Simulation summary

Compound & Case & Functional & Remark & Et − Ev (+1/-1), 4H-SiC [eV] \\
\hline
C on Si's site with added F near the interface of nitrided SiO2 on the polar faces of 4H-SiC & 5.8 Å into the 4H-SiC from interface 1, the Si face, (0001), of 4H-SiC against nitrided SiO2 & r2SCAN & one site in one model; the same calculation in HSE06 missed its lab check & 1.46 \\